First-principles data

TaPt3 (I4/mmm) | MACE-MPA-0 (machine-learned potential) (remark: without LO-TO splitting) | top optical phonon: 169 cm⁻¹
rhombohedral AgAu₃Al₄O₈ (R3̄m, no. 166) | r²SCAN+D4 | lowest optical phonon at the zone centre (negative if imaginary): 90.59 cm⁻¹